- NbO11PbTaV2 in R3m, under biaxial strain of +2% in the (0001) plane: DD-PBE0 calculated min. direct gap 4.127 eV
- CsCl-type BrCs in Pm-3m: evGW0@r2SCAN calculated min. direct gap 7.309 eV [experiment: band gap = 7.3 eV (CsCl type, mostly low-temperature values)]
- rubidium strontium chloride RbSrCl3 in R-3: r2SCAN+D3(BJ) calculated min. direct gap 5.923 eV
- indium gallium aluminum nitride InGa3Al2N6 in C222, -3% equibiaxial strain in (001), other strain components zero: SG4 calculated min. direct gap 2.006 eV